DFT results

compound, space group, case, method, remark, result
HfO2/SiO2 on Si(001), -, Si atom (bonded to 3 O at 1.61 to 1.70 Å and 1 Si at 2.38 Å; 1.1 Å from the defect's centre; 1.2 Å into the amorphous SiO2 from the SiO2/HfO2 interface nearest the channel's upper face) at an O vacancy (charge 0; 1.6 Å into the amorphous SiO2 from the SiO2/HfO2 interface nearest the channel's upper face) in a stack, HSE06 ΔSCF, atoms' shifts narrowly missed their lab check; one small model of the interface; the frozen core made Si's shifts 12% too large in test molecules, Si 2p chemical shift relative to the same atom in the absence of the defect -0.38 eV
Si3N4 on the polar faces of GaN, -, Si atom (bonded to 2 N at 1.76 to 1.77 Å and 2 Si at 2.41 to 2.48 Å; 1.8 Å from the defect's centre; 4.5 Å into the amorphous Si3N4 from the interface at the Ga face (0001) of GaN) at an N vacancy (charge -1; 5.1 Å into the amorphous Si3N4 from the interface at the Ga face (0001) of GaN) in a stack, PBEsol ΔSCF on HSE06 geometries, atoms' shifts narrowly missed their lab check; one small model of the interface; includes a wider rearrangement of the stack; atoms move off their sites; a lower structure may be missing; the frozen core made Si's shifts 12% too large in test molecules, "silicon 2p binding energy minus its average over the interior of the amorphous Si3N4 lacking the defect -1.74 eV; initial-state part of ΔEB(Si 2p) w.r.t. the mean EB of interior sites in amorphous Si3N4 with the defect absent -1.11 eV; Si 2p final-state shift, referenced to the mean peak position in the interior of the pristine amorphous Si3N4 -0.63 eV"
zircon-type HfSiO4, -, "(Y(Hf)–Si(Hf)) defect complex, charge -1, atom: Si with 5 O at 1.72 to 1.98 Å and 1 Si at 2.59 Å, part of the defect", PBEsol ΔSCF on r2SCAN geometries, such values missed their lab check; the frozen core may make Si's shifts 10 to 20% too large, Si 2p binding energy shift with respect to the pristine bulk 1.99 eV
amorphous InGaZnO4 capped with amorphous SiO2 (model no. 2), -, Si atom (bonded to 4 O at 1.59 to 1.68 Å; 2.8 Å from the defect's centre; 3.6 Å into the amorphous SiO2 from the interface) at an O vacancy (charge +2; 2.9 Å into the amorphous SiO2 from the interface) in a stack, PBEsol ΔSCF on HSE06 geometries, atoms' shifts narrowly missed their lab check; one small model of the interface; includes a wider rearrangement of the stack; atoms move off their sites; the frozen core made Si's shifts 12% too large in test molecules, Si 2p chemical shift relative to the same atom in the absence of the defect 0.56 eV; initial-state Si 2p binding energy shift relative to the same atom in the defect-free structure 0.60 eV; final-state relaxation contribution to the Si 2p BE shift vs. the same atom with no defect -0.04 eV
Si0.75Ge0.25(001) channel strained to Si with HfO2/SiO2 as gate dielectric, -, "Si atom (bonded to 2 O at 1.59 to 1.62 Å, 1 Ge at 2.37 Å and 1 Si at 2.37 Å; bonded to the added O; 0.4 Å into the Si0.75Ge0.25 from the Si0.75Ge0.25/SiO2 interface at the channel's upper face) at a Si dangling bond (backed by one Ge, one O and one Si) with added O (charge -1; 0.3 Å into the amorphous SiO2 from the Si0.75Ge0.25/SiO2 interface at the channel's upper face) in a stack", r2SCAN ΔSCF on HSE06 geometries, atoms' shifts narrowly missed their lab check; one small model of the interface; the alloy is an ordered stand-in; the frozen core made Si's shifts 12% too large in test molecules, Si 2p core-level shift relative to the mean binding energy inside defect-free Si0.75Ge0.25 1.21 eV
CuAu-I ordered InGaAs2, -, "(V(Ga)–Si(In)) defect complex, In and Ga in alternate (001) planes (the real alloy is mostly random), charge -2, atom: Si with 4 As at 2.36 to 2.44 Å, part of the defect", r2SCAN ΔSCF, such values missed their lab check; one k-point can split like atoms by about 0.3 eV; the frozen core may make Si's shifts 10 to 20% too large, Si 2p XPS chemical shift vs. Si on the Ga site (q = +1) -0.89 eV; initial-state Si 2p binding-energy shift with respect to the Si_Ga defect with charge +1 -0.90 eV; Si 2p XPS shift due to final-state effects (referenced to silicon substituting for gallium in the +1 charge state) 0.01 eV
SiO2 on the polar faces of 4H-SiC, -, added Si atom (bonded to 4 Si at 2.18 to 2.21 Å; 0.4 Å into the 4H-SiC from the interface at the C face (000-1) of 4H-SiC) at Si on C's site (charge 0; 0.4 Å into the 4H-SiC from the interface at the C face (000-1) of 4H-SiC) in a stack, r2SCAN ΔSCF on HSE06 geometries, atoms' shifts narrowly missed their lab check; one small model of the interface; the frozen core made Si's shifts 12% too large in test molecules, Si 2p XPS peak shift toward higher binding energy relative to the mean line inside defect-free 4H-SiC -2.62 eV
pseudomorphic Si0.5Ge0.5 on Si(001), -, Si atom (bonded to 2 Si at 2.35 to 2.48 Å and 1 Ge at 2.40 Å; 2.1 Å from the defect's centre; 6.3 Å into the Si0.5Ge0.5 from the interface) at a Ge vacancy (charge 0; 4.9 Å into the Si0.5Ge0.5 from the interface) in a stack, PBEsol ΔSCF on HSE06 geometries, atoms' shifts narrowly missed their lab check; one small model of the interface; the frozen core made Si's shifts 12% too large in test molecules, "Si 2p core-level shift relative to the mean binding energy inside defect-free Si0.5Ge0.5 -0.08 eV; ΔE_init(Si 2p) relative to the mean binding energy inside defect-free Si0.5Ge0.5 0.33 eV; Si 2p CLS, final-state term (zero at the mean line inside defect-free Si0.5Ge0.5) -0.41 eV"
SiO2 on Si(001) under 1.5% biaxial tension, -, Si atom (bonded to 1 O at 1.66 Å and 3 Si at 2.34 to 2.39 Å; 2.4 Å from the defect's centre; 3.5 Å into the Si from the interface) at a Si vacancy (charge +2; 2.1 Å into the Si from the interface) in a stack, HSE06 ΔSCF, atoms' shifts narrowly missed their lab check; one small model of the interface; atoms move off their sites; the frozen core made Si's shifts 12% too large in test molecules, Si 2p binding energy shift with respect to the average in the interior of defect-free silicon 1.73 eV
diamond cubic Si, "Fd-3m, no. 227", "(Te(Si)–Au(Si)) defect complex, charge -1, atom: Si with 3 Si at 2.32 to 2.33 Å and 1 Au at 2.34 Å, 2.3 Å from the defect", PBEsol ΔSCF on r2SCAN geometries, such values missed their lab check; one k-point can split like atoms by about 0.3 eV; the frozen core may make Si's shifts 10 to 20% too large, Si 2p binding energy shift with respect to the pristine bulk -0.95 eV
strained Si pseudomorphic on Si0.75Ge0.25(001), -, Si atom (bonded to 3 Si at 2.35 to 2.37 Å and 1 Ge at 2.40 Å; 2.4 Å from the defect's centre; 7.6 Å into the Si0.75Ge0.25 from the other interface) at interstitial H (charge -1; 7.7 Å into the Si0.75Ge0.25 from the interface) in a stack, HSE06 ΔSCF, atoms' shifts narrowly missed their lab check; one small model of the interface; the frozen core made Si's shifts 12% too large in test molecules, Si 2p chemical shift relative to the same atom in the absence of the defect -0.33 eV
Si0.75Ge0.25(110)/SiO2 heterostructure with the Si0.75Ge0.25 epitaxially strained to Si, -, "Si atom (bonded to 1 H at 1.51 Å, 1 O at 1.72 Å and 3 Si at 2.36 to 2.45 Å; bonded to the added H; 0.4 Å into the Si0.75Ge0.25 from the interface) at interstitial H (charge -1; 0.1 Å into the Si0.75Ge0.25 from the interface) in a stack", PBEsol ΔSCF on HSE06 geometries, atoms' shifts narrowly missed their lab check; one small model of the interface; the frozen core made Si's shifts 12% too large in test molecules, "Si 2p core-level shift relative to the mean binding energy inside defect-free Si0.75Ge0.25 -0.08 eV; ΔE_init(Si 2p) relative to the mean binding energy inside defect-free Si0.75Ge0.25 -0.47 eV; Si 2p CLS, final-state term (zero at the mean line inside defect-free Si0.75Ge0.25) 0.39 eV"
a-Al2O3/a-SiO2 stack, -, Si atom (bonded to 3 O at 1.63 to 1.65 Å and 1 Si at 2.50 Å; 1.2 Å from the defect's centre; 3.8 Å into the amorphous SiO2 from the interface) at an O vacancy (charge 0; 2.9 Å into the amorphous SiO2 from the interface) in a stack, PBEsol ΔSCF on HSE06 geometries, atoms' shifts narrowly missed their lab check; one small model of the interface; the frozen core made Si's shifts 12% too large in test molecules, Si 2p chemical shift relative to the same atom in the absence of the defect -0.40 eV; initial-state Si 2p binding energy shift relative to the same atom in the defect-free structure 0.15 eV; final-state relaxation contribution to the Si 2p BE shift vs. the same atom with no defect -0.55 eV
amorphous SiO2 between Ru(0001) electrodes with 1.1 more O per nm², -, Si atom (bonded to 3 O at 1.63 to 1.66 Å and 1 Si at 2.51 Å; 1.4 Å from the defect's centre; 4.8 Å into the amorphous SiO2 from the electrode's outer plane) at an O vacancy (3.8 Å into the amorphous SiO2 from the electrode's outer plane) in a stack, LAK ΔSCF on r2SCAN geometries, atoms' shifts narrowly missed their lab check; one small model of the interface; the frozen core made Si's shifts 12% too large in test molecules, Si 2p chemical shift relative to the same atom in the absence of the defect -1.00 eV
SiO2 on Si3N4, -, Si atom (bonded to 3 N at 1.75 to 1.79 Å and 1 Si at 2.42 Å; 1.5 Å from the defect's centre; 0.5 Å into the amorphous Si3N4 from the interface) at an O vacancy (charge -1; spin moment 1 μB; 0.3 Å into the amorphous Si3N4 from the interface) in a stack, HSE06 ΔSCF, atoms' shifts narrowly missed their lab check; one small model of the interface; the mean of any spin-split line; the carrier is trapped on other atoms nearby; the frozen core made Si's shifts 12% too large in test molecules, Si 2p chemical shift relative to the same atom in the absence of the defect -1.09 eV
Si3N4/Al0.25Ga0.75N stack with interfaces on the polar Al0.25Ga0.75N faces, -, Si atom (bonded to 4 N at 1.74 to 1.91 Å; 4.1 Å from the defect's centre; 2.2 Å into the amorphous Si3N4 from the interface at the metal face (0001) of Al0.25Ga0.75N) at a Ga dangling bond (backed by three N) (charge +1; 1.1 Å into the Al0.25Ga0.75N from the interface at the metal face (0001) of Al0.25Ga0.75N) in a stack, HSE06 ΔSCF, atoms' shifts narrowly missed their lab check; one small model of the interface; the frozen core made Si's shifts 12% too large in test molecules, silicon 2p binding energy minus its average over the interior of the amorphous Si3N4 lacking the defect 0.92 eV
a-ZrO2/a-SiO2 stack, -, Si atom (bonded to 4 O at 1.61 to 1.64 Å; 3.5 Å from the defect's centre; 2.4 Å into the amorphous SiO2 from the interface) at interstitial H (charge +1; 2.0 Å into the amorphous SiO2 from the interface) in a stack, HSE06 ΔSCF, atoms' shifts narrowly missed their lab check; one small model of the interface; the frozen core made Si's shifts 12% too large in test molecules, Si 2p chemical shift relative to the same atom in the absence of the defect 0.16 eV
4H-SiC, -, "(F(i)–S(C)) defect complex, 4H polytype, charge -1, on the C site with 4 Si at 1.88 to 1.90 Å, atom: Si with 3 C at 1.85 to 1.86 Å, 1 S at 2.30 Å and 3 Si at 2.53 to 2.55 Å, 2.3 Å from the defect", r2SCAN ΔSCF, such values missed their lab check; the frozen core may make Si's shifts 10 to 20% too large, Si 2p XPS chemical shift vs. the equivalent site in the defect-free crystal -1.20 eV; Si 2p BE shift referenced to the mean over Si sites in the pristine host -1.22 eV; Si 2p initial-state CLS vs. the equivalent site in defect-free bulk -0.72 eV; screening contribution to the Si 2p binding-energy shift with respect to the corresponding site in the pristine crystal -0.48 eV
HfO2-on-silicon system with (001) substrate orientation, -, "Si atom (bonded to 1 O at 1.60 Å, 1 F at 1.67 Å and 2 Si at 2.33 to 2.36 Å; bonded to the added F; 0.5 Å into the Si from the interface) at an O vacancy with added F (charge +1; 0.5 Å into the amorphous HfO2 from the interface) in a stack", PBEsol ΔSCF on HSE06 geometries, atoms' shifts narrowly missed their lab check; one small model of the interface; the frozen core made Si's shifts 12% too large in test molecules, "Si 2p binding energy shift with respect to the average in the interior of defect-free silicon 1.87 eV; initial-state component of the Si 2p binding-energy shift, referenced to the average peak position inside the pristine silicon 1.25 eV; contribution of final-state effects to ΔEB(Si 2p), measured from the mean EB inside the Si without the defect 0.62 eV"